DFT (r2SCAN) run on Zr at the Σ7 symmetric tilt grain boundary of bcc Mo with boundary plane (321) and tilt axis [-111], A = 0.93 nm² per solute (remark: this method missed its lab check) finished: ΔE_seg for the most stable segregation site, bulk Mo substitutional reference (negative = attractive) = -0.95 eV